[DFT-PBEsol] SiO2(101)-supported Sb_5 (α-cristobalite phase, 2.4 –OSiMe3 and 2.4 –OH per nm² of surface), lowest form found, unreacted with the surface (remark: the same calculation in r2SCAN+rVV10 missed its lab check; an atom lies within the surface; includes the cost of raising sunken adatoms to the surface): Eb = [n E_adatom/slab − E_cluster/slab − (n − 1) E_slab]/n = 2.46 eV
[RPBE] Nb ad-cluster of 3 atoms on Mo(110), lowest form found, unreacted with the surface (remark: the same calculation in r2SCAN+rVV10 missed its lab check): Eb = [n E_adatom/slab − E_cluster/slab − (n − 1) E_slab]/n = 0.39 eV, adatom detachment energy (one atom, final state an isolated adatom) = 0.64 eV, energy per atom relative to the bulk metal = 0.30 eV, average energy per atom needed to remove all atoms of the cluster from the surface to vacuum as free atoms = 6.08 eV
[DFT-PBEsol] RuAl(110)-supported Sb_3 cluster (bare support), lowest form found, unreacted with the surface (remark: the same calculation in r2SCAN+rVV10 missed its lab check): Eb = [n E_adatom/slab − E_cluster/slab − (n − 1) E_slab]/n = 0.02 eV, adatom detachment energy (one atom, final state an isolated adatom) = -0.04 eV, average energy per atom needed to remove all atoms of the cluster from the surface to vacuum as free atoms = 4.62 eV
[DFT-PBEsol] Ti ad-cluster of 3 atoms on Pt(111), lowest form found, unreacted with the surface (remark: the same calculation in r2SCAN+rVV10 missed its lab check; rests on an intact structure that is metastable against reacting with the surface): Eb = [n E_adatom/slab − E_cluster/slab − (n − 1) E_slab]/n = -0.63 eV, energy per atom relative to the bulk metal = -0.91 eV, average energy per atom needed to remove all atoms of the cluster from the surface to vacuum as free atoms = 6.73 eV
[r²SCAN+rVV10] a 2-atom Pd cluster on bare TaC(100), lowest form found, unreacted with the surface (remark: this method missed its lab check): Eb = [n E_adatom/slab − E_cluster/slab − (n − 1) E_slab]/n = 0.29 eV, adatom detachment energy (one atom, final state an isolated adatom) = 0.59 eV, average energy per atom needed to remove all atoms of the cluster from the surface to vacuum as free atoms = 3.92 eV
[RPBE] NiAl(110)-supported W_5 cluster (bare support), lowest form found, unreacted with the surface (remark: the same calculation in r2SCAN+rVV10 missed its lab check; rests on an intact structure that is metastable against reacting with the surface): Eb = [n E_adatom/slab − E_cluster/slab − (n − 1) E_slab]/n = 1.82 eV, adatom detachment energy (one atom, final state an isolated adatom) = 1.86 eV, energy per atom relative to the bulk metal = 2.11 eV, average energy per atom needed to remove all atoms of the cluster from the surface to vacuum as free atoms = 5.55 eV, energy required to break up into separate 3- and 2-atom clusters on the surface = 2.68 eV
[r²SCAN+rVV10] a 5-atom Al cluster on TiN(111), with a full layer of F in the places of the next N, lowest form found, unreacted with the surface (remark: this method missed its lab check; the intact adatom is only metastable; a larger cell may hold a lower, longer shape; rests on an intact structure that is metastable against reacting with the surface; an idealized termination): Eb = [n E_adatom/slab − E_cluster/slab − (n − 1) E_slab]/n = 0.90 eV, adatom detachment energy (one atom, final state an isolated adatom) = 1.81 eV
[DFT-PBEsol] a 4-atom In cluster on bare GaAs(110), lowest form found, unreacted with the surface (remark: the same calculation in r2SCAN+rVV10 missed its lab check; the flat form isn't level): Eb = [n E_adatom/slab − E_cluster/slab − (n − 1) E_slab]/n = 0.32 eV, adatom detachment energy (one atom, final state an isolated adatom) = 0.49 eV, average energy per atom needed to remove all atoms of the cluster from the surface to vacuum as free atoms = 2.40 eV, energy required to break up into separate 2- and 2-atom clusters on the surface = 0.54 eV